formula, symmetry, case, method, remark, result
Bi₂Lu₂AsCl, P3m1, -, r²SCAN+D3(BJ), -, density of states within about 0.4 eV of the Fermi energy 0.601 states/eV per atom
2H-silicon carbide, P6₃mc, -1% biaxial strain in the (11-20) plane, GFN1-xTB (tight binding), -, wavenumber of the lowest-lying optical phonon at the Brillouin zone centre (negative if imaginary) 230.0 cm-1
HgInGaTe4, Aem2, -, DFT-PBEsol, -, lattice parameter along the a axis 8.651 Å; b lattice parameter 8.610 Å; unit cell dimension c 12.28 Å; ρ_calc 6.506 g cm⁻³; mean nearest-neighbor separation 2.700 Å
Mg₃Ca₂Si, R3̄m, -, PET-OMAD-S (machine-learned potential), -, GH 19.70 GPa; Hill-averaged Young's modulus 49.89 GPa; second-order elastic constant C11 60.35 GPa; second-order elastic constant C12 22.66 GPa; second-order elastic constant C13 22.39 GPa; second-order elastic constant C33 64.75 GPa
InCaRbP₂, P4̄m2, "+2.4% biaxial strain in the (001) plane, other dimensions held", DFT-PBEsol, without LO-TO splitting, highest phonon wavenumber at q = 0 (without LO–TO splitting) 305 cm-1
In₃Sc₄N₇, R3̄m, R-3m order with 43% unlike pairs, WC, -, electron effective mass 0.69 m0
Sn₂K₂Se₅, C2/c, -, DFT-PBE, doubtful: it includes the strain energy of another functional's geometry, heat of formation -0.67 eV/atom
ZrGeSi4N8, Pm, -1.2% biaxial strain in the (001) plane, DFT-PBE, -, lattice parameter along the a axis 7.827 Å; b lattice parameter 2.993 Å; unit cell dimension c 7.979 Å; ρ_calc 3.890 g cm⁻³; mean nearest-neighbor separation 1.766 Å; minimum first-shell distance around N 1.704 Å
Zn₂MgO₃, P3m1, -, rigid-ion Morse (force field), -, volume per atom 11.8 Å³ per atom
Co₄NbTi, F4̄3m, -, MACE-MPA-0 (machine-learned potential), without LO-TO splitting, highest phonon wavenumber at q = 0 (without LO–TO splitting) 345 cm-1
GaYBa₂S₅, Cmc2₁, -1% biaxial strain in the (010) plane, MACE-MPA-0+D3(BJ) (machine-learned potential), -, strain energy 1.218 meV per atom; avg. in-plane stress (+ = tension) -0.730 GPa
Ge₃P₄, P31c, -, DFT-PBEsol, -, ρ_calc 3.813 g cm⁻³; mean nearest-neighbor separation 2.338 Å; lattice parameter along the a axis 9.839 Å; unit cell dimension c 7.102 Å; average distance from the P site to its 3 nearest neighbors 2.363 Å